First-principles data

- C16H18CdN12O2S2 [P-1]: r2SCAN+rVV10 occupation n_2p per N atom 3.5, N 2p-band center vs. VBM (occupied states) -4.69 eV, occupation n_1s per H atom 0.6, H 1s-band center vs. VBM (occupied states) -7.14 eV, occupation n_3p per S atom 4.3, S 3p-band center vs. VBM (occupied states) -2.19 eV